We ran HSE06 on the (1 1 0) face of SiO<sub>2</sub> (silica) [Cc] (outermost layer O, subsurface Si, from the bulk band edges) and found that its electron affinity χ is 2.0 eV. In the lab, SiO2 (amorphous) shows an electron affinity of 0.9 eV (300 K, approximate). We ran HSE06 on the (101) surface of LaNbO4 [I41/a] (ending in LaO over O, from the bulk band edges) and found that its electron affinity χ is 0.5 eV.